atomic F adsorbed on chlorinated rutile TiO2(110), with 2.6 terminal Cl and 2.6 bridging Cl per nm² (surface coverage 0.87 /nm²) was studied in r2SCAN+rVV10 (remark: not checked against measurements; depends on the slab's thickness; a bond of the surface opens), where its adsorbate binding energy E_b (more negative = stronger binding) equals -3.36 eV and its E_ads (vs. ½ F₂) equals -2.50 eV.

Within DFT-r2SCAN, a Ga atom (with a share of the trapped electrons; neighbours O at 1.84, 1.84 and 1.95 Å; nearest metal In at 2.68 Å; 1.63 Å from the defect) at an O vacancy (charge 0; the missing O was bonded to 1 In and 2 Ga; nearest metals In at 1.6 Å, Ga at 1.6 Å, Ga at 2.5 Å, Ga at 3.3 Å and Ga at 3.6 Å) in underdense amorphous InGaZnO₄ of density 4.75 g/cm³ (remark: such values missed their lab check; a learned potential made the glass; includes a lasting rearrangement of the glass) is found to have a C_Q(⁷¹Ga) of 16.1 MHz and a quadrupolar asymmetry parameter η_Q of 0.21.

Within PW6B95-D3(BJ)//ωB97X-D3(BJ), the pre-reaction complex of the gas-phase reaction HfI₄ + Si(OSiH₃)₃ → HfI₃ + SiI(OSiH₃)₃ (doublet; second reactant: a molecular model of an E′ centre, which is a threefold Si with an unpaired electron; surface modeled: silica) (remark: not checked against measurements; strong spin-orbit coupling is left out) is found to have an enthalpy relative to the separated reactants at 298 K of -96.0 kJ/mol.

Within r2SCAN with HSE06 band edges, Fe on Al's site in zinc-blende AlAs (F-43m) (remark: a further charge may be stable; this method missed its lab check) is found to have a most positive stable charge state of 0.00 e and a q_min (lowest stable charge state) of -1 e.